epsilon-VPO5 (Cc), Si substituting for P, 1 in 4 | DFT (r2SCAN) | net μ_spin per cell: 0.999 μ_B | highest spin moment of any atom: 0.115 μ_B
LaCo2Ga5 (Immm), (010) face, 10.2 Å thin film | DFT (PBEsol) | calculated VBM–CBM gap: 0.00 eV
VMo2CrN4 (P3m1), (11-20) face, 4.2 Å thin film | DFT-LDA | work function Φ: 4.57 eV
Ta2Mn (I4/mmm), (001) surface, 9.7 Å film | DFT (PBEsol) | γ_surf: 3.35 J m-2
ZrMnP (Pnma), (010) face, 3.6 Å thin film | HSE12 (remark: doubtful: the result may owe much to the strain of another method's geometry) | highest spin moment of any atom: 3.670 μ_B
Sr2Rh4ZnGa3 (C222), Sn dopant on a Ga site (SnGa) (4-fold site), on 1 of 9 sublattice sites | PET-MAD-S 1.6 (machine-learned potential) | substitution energy E_sub: 0.15 eV
Co4B6O13 (I-43m) | SCAN+rVV10 (remark: not the ground state) | highest spin moment of any atom: 2.671 μ_B
K3InBr4 (I4/mmm) | DFT (r2SCAN) | C33: 39.46 GPa | C44: 4.17 GPa | ν (Hill average): 0.302 | vL (polycrystal): 2.927 km/s | vt (polycrystal): 1.558 km/s | θD^el: 156.7 K
Ti2VMoC4 (R3m), (11-20) face, 4.5 Å thin film | hybrid DFT (HSE06) | work function Φ: 4.15 eV
SrSnS3 (R-3), Sb substituting for Sn, 1 in 6 | PET-OMat-S (machine-learned potential) | substitution energy E_sub: 0.91 eV
CsLiTlBi (R3m) | DFT (PBEsol) | formation enthalpy: -0.36 eV atom⁻¹
ordered Ba0.5Ca0.5 (R-3m), Y dopant on a Ca site (YCa), on 1 of 16 sublattice sites | r2SCAN+SOC (remark: doubtful: it includes the strain energy of another functional's geometry) | substitution energy E_sub: 0.74 eV
Ta3WO6 (R3), vanadium dopant on a Ta site (site 3 of 3), on 1 of 12 sublattice sites | PBEsol+DMFT | largest lasting magnetic moment of any d shell in the paramagnetic regime: 2.750 μ_B | largest instantaneous d-shell moment m_inst: 2.888 μ_B
Ti3Pd2Al2 (R-3m), neutral Al antisite on the Ti site (AlTi) (next to 6 Al, 4 Pd and 4 Ti), supercell size: 28 atoms | optB88-vdW | D(E) averaged from about 0.4 eV below to about 0.4 eV above EF: 0.866 states/eV per atom | spin polarization near the Fermi level: 5.00 % | net μ_spin per cell: 6.455 μ_B | highest spin moment of any atom: 1.190 μ_B
PdNi2Sn4 (R-3m), neutral Sn antisite on the Pd site (SnPd), relative to the pure elements, supercell of 28 atoms | hybrid DFT (HSE06) (remark: doubtful: it includes the strain energy of another functional's geometry) | formation energy: 1.59 eV
ordered LiBSe0.5S1.5 (C2) | MACE-MPA-0 (machine-learned potential) | vt (polycrystal): 3.504 km/s | θD^el: 466.0 K
Ti4CrN5 (I4/mmm) | DFT (PBEsol) (remark: not the ground state) | lowest zone-centre optic mode frequency (negative when imaginary): 141.7 cm⁻¹
ZnAs2F12 (P-1) | DFT-LDA | average electron effective mass: 0.83 m₀
Cr8Co (C2/m) | BEEF-vdW | net magnetization: 0.29 Bohr magnetons per atom
TiNb4WC4 (P-1), Mg substituting for Ti, 1 in 4 | DFT (r2SCAN) | D(E) averaged from about 0.4 eV below to about 0.4 eV above EF: 0.354 states/eV per atom
LiAgInGaS4 (C2) | optB88-vdW | volume: 23.1 Å³/atom
Cs2CaZn2SeS3 (Cm) | hybrid DFT (HSE06) | GH: 16.76 GPa | polycrystalline Young's modulus (Hill): 42.14 GPa | ΔE_mix vs. C2/m Cs2CaZn2S4 and C2/m Cs2CaZn2Se4: 0.232 meV atom⁻¹ | ν (Hill average): 0.257 | vL (polycrystal): 3.557 km/s | vt (polycrystal): 2.035 km/s
Cs3RbLi2Sb2 (Pm) | hybrid DFT (HSE06) (remark: doubtful: it includes the strain energy of another functional's geometry) | ΔE_mix vs. Cmcm Cs2LiSb and Cmcm Rb2LiSb: 2.275 meV atom⁻¹
Ti5Rh3 (P63/mcm), neutral Rh monovacancy (VRh), 32-atom host supercell, Ti-rich regime | DFT (r2SCAN) | formation energy: 1.60 eV